Calculated properties

| Crystal | Space group | Method | Result |
|---|---|---|---|
| Ni20Zn3B6 | Fm-3m | DFT (r2SCAN) | electrons per atom (filled shells, Ni 3d) 8.8; band centre from the Fermi level (filled shells, Ni 3d) -1.99 eV; electrons per atom (filled shells, Zn 3d) 10; band centre from the Fermi level (filled shells, Zn 3d) -7.13 eV; electrons per atom (filled shells, B 2p) 2.8; band centre from the Fermi level (filled shells, B 2p) -4.69 eV |
| La$_2$Cr$_3$Si$_4$ | P2$_1$/c | DFT (r2SCAN) | electrons per atom (filled shells, Si 3p) 3.0; band centre from the Fermi level (filled shells, Si 3p) -2.81 eV |
| EuGdCuS3 | Cmcm | DFT (r2SCAN) | electrons per atom (filled shells, Cu 3d) 9.7; band centre from the valence band top (filled shells, Cu 3d) -3.18 eV; electrons per atom (filled shells, S 3p) 4.7; band centre from the valence band top (filled shells, S 3p) -4.15 eV |
| LiInZrSe$_3$ | Cmcm | DFT (r2SCAN) | electrons per atom (filled shells, In 5s) 1.8; band centre from the valence band top (filled shells, In 5s) -3.08 eV; electrons per atom (filled shells, In 5p) 1.0; electrons per atom (filled shells, Zr 4d) 2.6; electrons per atom (filled shells, Se 4p) 4.7; band centre from the valence band top (filled shells, Se 4p) -2.51 eV |
| TiNbInC | P-6m2 | DFT (r2SCAN) | electrons per atom (filled shells, Ti 3d) 2.8; band centre from the Fermi level (filled shells, Ti 3d) -2.49 eV; electrons per atom (filled shells, Nb 4d) 4.1; band centre from the Fermi level (filled shells, Nb 4d) -2.88 eV; electrons per atom (filled shells, In 5s) 1.1; band centre from the Fermi level (filled shells, In 5s) -5.74 eV |
| Hf$_4$Zn$_3$Ga | Pmmm | DFT (r2SCAN) | electrons per atom (filled shells, Hf 5d) 3.4; band centre from the Fermi level (filled shells, Hf 5d) -2.02 eV; electrons per atom (filled shells, Zn 3d) 9.9; band centre from the Fermi level (filled shells, Zn 3d) -7.43 eV; electrons per atom (filled shells, Ga 4s) 1.1; band centre from the Fermi level (filled shells, Ga 4s) -7.13 eV |
| Rb2BaMnI6 | R-3 | r2SCAN+U+rVV10 | electrons per atom (filled shells, Rb 4p) 6.0; band centre from the valence band top (filled shells, Rb 4p) -9.88 eV; electrons per atom (filled shells, Ba 5p) 6.0; band centre from the valence band top (filled shells, Ba 5p) -12.21 eV; electrons per atom (filled shells, Mn 3d) 5.3; band centre from the valence band top (filled shells, Mn 3d) -3.51 eV |
| La2Pt6GaB | I4mm | DFT (r2SCAN) | electrons per atom (filled shells, Ga 4s) 1.1; band centre from the Fermi level (filled shells, Ga 4s) -7.74 eV; electrons per atom (filled shells, Ga 4p) 2.3; band centre from the Fermi level (filled shells, Ga 4p) -3.74 eV; electrons per atom (filled shells, B 2p) 2.4; band centre from the Fermi level (filled shells, B 2p) -4.57 eV |
| CsPaOSe$_2$ | P2$_1$/m | r2SCAN+rVV10 | electrons per atom (filled shells, Cs 5p) 6.0; band centre from the valence band top (filled shells, Cs 5p) -7.05 eV; electrons per atom (filled shells, Pa 6d) 2.3; band centre from the valence band top (filled shells, Pa 6d) -2.99 eV; electrons per atom (filled shells, Pa 5f) 1.6; band centre from the valence band top (filled shells, Pa 5f) -1.46 eV |
| NbFe$_4$Ag | F-43m | DFT (r2SCAN) | electrons per atom (filled shells, Nb 4d) 4.4; band centre from the Fermi level (filled shells, Nb 4d) -2.45 eV; electrons per atom (filled shells, Fe 3d) 6.8; band centre from the Fermi level (filled shells, Fe 3d) -2.54 eV; electrons per atom (filled shells, Ag 4d) 9.7; band centre from the Fermi level (filled shells, Ag 4d) -5.36 eV |
| Th$_3$PaSe$_4$ | I4/mmm | r2SCAN+rVV10 | electrons per atom (filled shells, Se 4p) 4.1; band centre from the Fermi level (filled shells, Se 4p) -5.17 eV |
| Cm(OH)3 | P63/m | DFT (r2SCAN) | electrons per atom (filled shells, H 1s) 0.3; band centre from the valence band top (filled shells, H 1s) -5.90 eV |
| monoclinic Rb$_2$KScF$_6$ | - | DFT (r2SCAN) | electrons per atom (filled shells, F 2p) 5.7; band centre from the valence band top (filled shells, F 2p) -0.74 eV |
| Na$_2$In$_2$As$_3$ | C2/m | r2SCAN+rVV10 | electrons per atom (filled shells, In 5s) 1.1; band centre from the Fermi level (filled shells, In 5s) -6.72 eV; electrons per atom (filled shells, In 5p) 1.7; electrons per atom (filled shells, As 4s) 1.6; band centre from the Fermi level (filled shells, As 4s) -11.05 eV; electrons per atom (filled shells, As 4p) 3.9 |
| Na$_3$LaSc$_2$Te$_6$ | C2/m | r2SCAN+rVV10 | electrons per atom (filled shells, Te 5p) 4.8; band centre from the valence band top (filled shells, Te 5p) -1.88 eV |
| Sr$_2$Sn$_3$Bi$_3$ | P-62m | r2SCAN+rVV10 | electrons per atom (filled shells, Sn 5s) 1.7; band centre from the Fermi level (filled shells, Sn 5s) -6.74 eV; electrons per atom (filled shells, Sn 5p) 2.4; electrons per atom (filled shells, Bi 6s) 1.8; band centre from the Fermi level (filled shells, Bi 6s) -10.66 eV; electrons per atom (filled shells, Bi 6p) 3.8 |